Task: estimate the DFT (r2SCAN) result for decohesion between adjacent (-201) planes in Ga2O3 in C2/m (beta gallium oxide type, a longest, b shortest, beta = 104 deg, two gallium-terminated faces formed by separating atomic layers originally 1.07 Å apart) (remark: not checked against measurements).
Answer: unrelaxed work of separation (both surfaces combined) 5.09 J/m^2, maximum traction under rigid separation 35.7 GPa, separation δ at maximum traction 0.45 Å and unrelaxed work of separation per bond broken 3.57 eV